DFT results

| Crystal | Case | Theory | Remark | Result |
|---|---|---|---|---|
| amorphous SiO₂ with 4.1 OH per 100 Å² of surface | reaction Ru(acac)2(CO)2 → Ru(acac)2(CO)* + CO (Ru(acac)2(CO)2 = bis(acetylacetonato)dicarbonylruthenium) at a full inhibitor layer of acetic acid (bound by AcOH + OH* → C2H3O2* + H2O; 3.4 per nm²), 1.45 nm² of surface per supercell | rev-vdW-DF2//r2SCAN+rVV10 | not checked against measurements; an unconfirmed saddle; crowded by its periodic images; one patch of a glass that a learned potential made; the slab has a lower form | activation barrier (from the adsorbed state) 2.30 eV |
| low-density a-InGaZnO₄ model with ρ = 4.75 g·cm⁻³ | O atom (bonded to 1 In and 2 Zn; 3.43 Å from the defect) at an O vacancy (charge 0; the missing O was bonded to 1 In, 1 Ga and 1 Zn; nearest metals In at 1.5 Å, Zn at 1.7 Å, Ga at 2.7 Å, Zn at 2.9 Å and Zn at 3.5 Å) | LAK on r2SCAN geometries | such values missed their lab check; a learned potential made the glass; includes a lasting rearrangement of the glass; the sign means little, as η is near 1 | quadrupole coupling C_Q of ¹⁷O 4.39 MHz |
| monoclinic HfO₂ | Hᵢ center, charge 0, spin 1/2, about C1 symmetry, nucleus: O with 4 Hf at 2.14 to 2.26 Å, 2.47 Å from the atom with the most spin | r2SCAN on HSE06 geometries | this charge is never the stable one | net spin on the atom (in its Voronoi cell) 0.024 electrons |
| bare Ru(0001) | C atom (in C4H10AlO; bonded to H, O and 2 C) of reacted AlMe2(OiPr) (split into C4H10AlO (on Ru) and CH3 (on Ru)), coverage 0.99 per nm² | RPBE ΔSCF on r2SCAN+rVV10 geometries | not checked against measurements; other products may be lower | core-level C 1s binding-energy shift (relative to C bonded to H, O and 2 C in gaseous AlMe2(OiPr), after adding the adsorbate-free surface's work function) -1.00 eV |